DFT results

When the third transition state in the aqueous cleavage of the Si-O bond of Si(OSiH3)2(OH)-OSiH3 (a cluster model of SiO2) by water (helped by ethylenediamine) (3 further explicit waters, etchant at 1 mol/L, associative path; at this point: Si-O breaks) is calculated with B3LYP-D4/C-PCM, the distance between the central Si and the leaving O is 2.374 angstrom and the magnitude of the imaginary frequency ν‡ is 152 1/cm. When the third intermediate in the aqueous cleavage of the Si-O bond of Si(OH)2F-OSiH3 (a cluster model of SiO2) by water (helped by H2SO4) (3 further explicit waters, etchant at 1 mol/L, its parts already together, associative path; at this point: adduct) is calculated with B3LYP-D4/C-PCM, the distance between the central Si and the leaving O is 1.926 angstrom. When intermediate 2 of the aqueous SiF3-OSi(OH)3 + H2SO4 reaction (Si-O bond breaking, cluster model of SiO2) (3 further explicit waters, etchant at 1 mol/L, its parts already together, associative path; at this point: adduct) is calculated with B3LYP-D4/C-PCM, the distance between the central Si and the leaving O is 1.717 angstrom. We ran B3LYP-D4/C-PCM on the transition state in the aqueous cleavage of the Si-O bond of Si(OSiH3)2(CH3)-OSiH3 (a cluster model of a low-k organosilicate) by HF with H3O⁺ (3 further explicit waters, etchant at 1 mol/L, its parts already together, direct path with no adduct; at this point: Si-F forms, Si-O breaks and 3 H transfers) and found that its distance between the central Si and the leaving O is 1.760 angstrom, its magnitude of the imaginary frequency ν‡ is 180 1/cm, its forming Si–F bond distance is 2.109 angstrom and its entering group–reaction centre–leaving group angle is 176 deg. We ran B3LYP-D4/C-PCM on transition state 1 of the Si(OSiH3)2(OH)-OSiH3 + NH2O⁻ reaction in water (Si–O scission, cluster model of SiO2) (3 further explicit waters, etchant at 1 mol/L, associative path; at this point: Si-O forms and 2 H transfers) and found that its distance between the central Si and the leaving O is 1.696 angstrom, its magnitude of the imaginary frequency ν‡ is 166 1/cm, its forming Si–O bond distance is 2.235 angstrom and its entering group–reaction centre–leaving group angle is 176 deg. When the initial intermediate in aqueous-phase Si–O bond breaking by HF2⁻ in the SiF3–OSi(OH)F2 cluster model of SiO2 (3 further explicit waters, etchant at 1 mol/L, associative path; at this point: adduct) is calculated with B3LYP-D4/C-PCM, the distance between the central Si and the leaving O is 1.659 angstrom. When the third intermediate in the aqueous cleavage of the Si-O bond of Si(OH)3-OSn(OH)3 (a cluster model of a silicate of Sn) by HF2⁻ (3 further explicit waters, etchant at 1 mol/L, associative path; at this point: adduct) is calculated with B3LYP-D4/C-PCM, the distance between the central Si and the leaving O is 1.889 angstrom, the new Si–F bond length is 1.706 angstrom and the angle between the newly formed bond and the leaving-group bond is 175 deg. We ran B3LYP-D4/C-PCM on the first intermediate in the aqueous cleavage of the Si-O bond of Si(OPO(OH)2)(OSiH3)2-OSiH3 (a cluster model of SiO2) by water (3 further explicit waters, in pure water, associative path; at this point: adduct) and found that its distance between the central Si and the leaving O is 1.719 angstrom. We ran B3LYP-D4/C-PCM on aqueous Si(OH)F2-OH (before any attack on the bond shown by the dash) and found that its distance between the central Si and the leaving O is 1.606 angstrom. We ran B3LYP-D4/C-PCM on the second transition state for NH3-assisted hydrolysis of the Si–O bond in the SiO2 cluster model SiF3-OSi(OH)3 in aqueous solution (3 further explicit waters, etchant at 1 mol/L, associative path; at this point: 2 H transfers) and found that its distance between the central Si and the leaving O is 1.635 angstrom and its magnitude of the imaginary frequency ν‡ is 789 1/cm. When the fourth transition state in the aqueous cleavage of the Si-O bond of Si(NH2)2(OH)-OSiH3 (a cluster model of silicon oxynitride) by acid hydrolysis with H3O⁺ (3 further explicit waters, etchant at 1 mol/L, associative path; at this point: Si-O forms) is calculated with B3LYP-D4/C-PCM, the distance between the central Si and the leaving O is 1.670 angstrom, the magnitude of the imaginary frequency ν‡ is 93 1/cm, the forming Si–O bond distance is 2.451 angstrom and the entering group–reaction centre–leaving group angle is 178 deg. We ran B3LYP-D4/C-PCM on the first transition state in the aqueous cleavage of the Si-O bond of Si-OH at a corner of the cage Si4O6, whose other corners bear H (a cluster model of SiO2) by HF2⁻ (3 further explicit waters, etchant at 1 mol/L, associative path; at this point: Si-F forms and H transfer) and found that its distance between the central Si and the leaving O is 1.606 angstrom, its magnitude of the imaginary frequency ν‡ is 182 1/cm, its forming Si–F bond distance is 2.209 angstrom and its entering group–reaction centre–leaving group angle is 83 deg. We ran B3LYP-D4/C-PCM on the second transition state in the aqueous cleavage of the Si-O bond of Si(OH)-O at a corner of the cage Si4O6, whose other corners bear H (a cluster model of SiO2) by water (3 further explicit waters, in pure water, associative path; at this point: H transfer) and found that its distance between the central Si and the leaving O is 1.787 angstrom and its magnitude of the imaginary frequency ν‡ is 418 1/cm. When the first transition state in the aqueous cleavage of the Si-O bond of Si(C(CH3)3)(OH)2-OSiH3 (a cluster model of a low-k film or a silane's monolayer) by OH⁻ (3 further explicit waters, etchant at 1 mol/L, associative path; at this point: Si-O forms) is calculated with B3LYP-D4/C-PCM, the distance between the central Si and the leaving O is 1.699 angstrom, the magnitude of the imaginary frequency ν‡ is 184 1/cm, the forming Si–O bond distance is 2.321 angstrom and the entering group–reaction centre–leaving group angle is 168 deg. We ran B3LYP-D4/C-PCM on the third transition state in the aqueous cleavage of the Si-O bond of Si(OH)F2-OSiH3 (a cluster model of SiO2) by F⁻ (2 further explicit waters, etchant at 1 mol/L, associative path; at this point: Si-O breaks and 2 H transfers) and found that its distance between the central Si and the leaving O is 1.875 angstrom and its magnitude of the imaginary frequency ν‡ is 781 1/cm. When the second transition state in the aqueous cleavage of the Si-O bond of SiF3-OGe(OH)3 (a cluster model of SiGe's oxide) by HF with H3O⁺ (3 further explicit waters, etchant at 1 mol/L, its parts already together, associative path; at this point: Si-O forms) is calculated with B3LYP-D4/C-PCM, the distance between the central Si and the leaving O is 1.724 angstrom, the magnitude of the imaginary frequency ν‡ is 42 1/cm, the forming Si–O bond distance is 2.826 angstrom and the entering group–reaction centre–leaving group angle is 77 deg. We ran B3LYP-D4/C-PCM on the second saddle point along the reaction path for Si–O bond rupture by H3PO4 in water-solvated Si(OH)F2-OSiH3 (cluster model for SiO2) (3 further explicit waters, etchant at 1 mol/L, associative path; at this point: H transfer) and found that its distance between the central Si and the leaving O is 1.827 angstrom and its magnitude of the imaginary frequency ν‡ is 344 1/cm. When the third transition state in the aqueous cleavage of the Si-O bond of Si(NH2)(OH)2-OSiH3 (a cluster model of silicon oxynitride) by HF2⁻ (3 further explicit waters, etchant at 1 mol/L, associative path; at this point: Si-O breaks) is calculated with B3LYP-D4/C-PCM, the distance between the central Si and the leaving O is 2.628 angstrom and the magnitude of the imaginary frequency ν‡ is 120 1/cm. We ran B3LYP-D4/C-PCM on the first transition state in the aqueous cleavage of the Si-O bond of Si(OSiH3)2F-OSiH3 (a cluster model of SiO2) by H3PO4 with H3O⁺ (3 further explicit waters, etchant at 1 mol/L, its parts already together, associative path; at this point: Si-O forms) and found that its distance between the central Si and the leaving O is 1.610 angstrom, its magnitude of the imaginary frequency ν‡ is 90 1/cm, its forming Si–O bond distance is 2.321 angstrom and its entering group–reaction centre–leaving group angle is 80 deg. When the fourth transition state in the aqueous cleavage of the Si-O bond of Si(OH)3-OH by water (3 further explicit waters, in pure water, associative path; at this point: Si-O breaks) is calculated with B3LYP-D4/C-PCM, the distance between the central Si and the leaving O is 2.173 angstrom and the magnitude of the imaginary frequency ν‡ is 103 1/cm. When the second transition state in the aqueous cleavage of the Si-O bond of Si(CH3)3-OSi(OH)3 (a cluster model of a silylated oxide or low-k film) by HF (3 further explicit waters, etchant at 1 mol/L, associative path; at this point: Si-O breaks and 2 H transfers) is calculated with B3LYP-D4/C-PCM, the distance between the central Si and the leaving O is 1.927 angstrom and the magnitude of the imaginary frequency ν‡ is 422 1/cm. We ran B3LYP-D4/C-PCM on the second intermediate in the aqueous cleavage of the Si-O bond of Si(OH)3-OGa(OH)2(H2O) (a cluster model of a silicate of Ga) by HF2⁻ (3 further explicit waters, etchant at 1 mol/L, associative path; at this point: adduct) and found that its distance between the central Si and the leaving O is 1.798 angstrom, its new Si–F bond length is 1.729 angstrom and its angle between the newly formed bond and the leaving-group bond is 179 deg. We ran B3LYP-D4/C-PCM on the intermediate in the aqueous cleavage of the Si-O bond of Si(OSiH3)F2-OSiH3 (a cluster model of SiO2) by water (helped by NH3) (3 further explicit waters, etchant at 1 mol/L, associative path; at this point: adduct) and found that its distance between the central Si and the leaving O is 1.676 angstrom. When a pair of substitutional silicon (replacing copper) and interstitial oxygen atoms in Cu in Fm-3m (periodic simulation cell of 108 sites) is calculated with r2SCAN, the d(Si–O) in the lowest-energy structure found is 1.67 angstrom. We ran B3LYP-D4/C-PCM on intermediate 2 of the aqueous SiF3-OSiH3 + HF reaction (Si-O bond breaking, cluster model of SiO2) (3 further explicit waters, etchant at 1 mol/L, associative path; at this point: adduct) and found that its distance between the central Si and the leaving O is 1.766 angstrom. When the intermediate in the aqueous cleavage of the Si-O bond of Si(CH3)(OH)2-OSiH3 (a cluster model of a low-k organosilicate) by water (helped by F⁻) (3 further explicit waters, etchant at 1 mol/L, associative path; at this point: adduct) is calculated with B3LYP-D4/C-PCM, the distance between the central Si and the leaving O is 1.733 angstrom. When the first-order saddle point on the gas-phase potential energy surface for Si(OCH3)3(CH2CH2CH3) + Si(OH)(OSiH3)3 → Si(OCH3)2(CH2CH2CH3)(OSi(OSiH3)3) + CH3OH (singlet path; second reactant: a molecular model of a lone silanol; surface modeled: silica) is calculated with ωB97X-D3(BJ), the interatomic distance R(Si-O) of the cleaving bond is 1.78 angstrom, the Mayer bond order for the Si-O bond being cleaved is 0.85, the interatomic distance R(H-O) of the cleaving bond is 1.27 angstrom, the Mayer bond order for the H-O bond being cleaved is 0.34, the forming Si–O bond length is 1.99 angstrom and the Mayer bond order of the incipient Si···O bond is 0.62. When the third transition state in the aqueous cleavage of the Si-O bond of SiF3-OSi(CH3)3 (a cluster model of a silylated oxide or low-k film) by HF2⁻ (3 further explicit waters, etchant at 1 mol/L, associative path; at this point: Si-O breaks) is calculated with B3LYP-D4/C-PCM, the distance between the central Si and the leaving O is 3.137 angstrom and the magnitude of the imaginary frequency ν‡ is 46 1/cm. When the reaction intermediate for cleavage of the Si–O bond in Si(OSiH3)(OH)2-OSiH3 (SiO2 cluster model) by H2SO4 in aqueous solution (3 further explicit waters, etchant at 1 mol/L, its parts already together, associative path; at this point: adduct) is calculated with B3LYP-D4/C-PCM, the distance between the central Si and the leaving O is 1.906 angstrom. We ran B3LYP-D4/C-PCM on the second transition state in the aqueous cleavage of the Si-O bond of Si(CH=CH2)(OH)2-OSiH3 (a cluster model of a low-k film or a silane's monolayer) by OH⁻ (3 further explicit waters, etchant at 1 mol/L, associative path; at this point: Si-O breaks) and found that its distance between the central Si and the leaving O is 2.295 angstrom and its magnitude of the imaginary frequency ν‡ is 182 1/cm. We ran B3LYP-D4/C-PCM on the second transition state in the aqueous cleavage of the Si-O bond of SiF3-OSi(OH)F2 (a cluster model of SiO2) by acid hydrolysis with H3O⁺ (3 further explicit waters, etchant at 1 mol/L, associative path; at this point: Si-O breaks and 2 H transfers) and found that its distance between the central Si and the leaving O is 1.868 angstrom and its magnitude of the imaginary frequency ν‡ is 547 1/cm. When the first intermediate in the aqueous cleavage of the Si-O bond of Si(CH2SiH3)(OH)2-OSiH3 (a cluster model of a low-k film or a silane's monolayer) by HF (3 further explicit waters, etchant at 1 mol/L, associative path; at this point: adduct) is calculated with B3LYP-D4/C-PCM, the distance between the central Si and the leaving O is 1.743 angstrom, the new Si–F bond length is 1.802 angstrom and the angle between the newly formed bond and the leaving-group bond is 175 deg.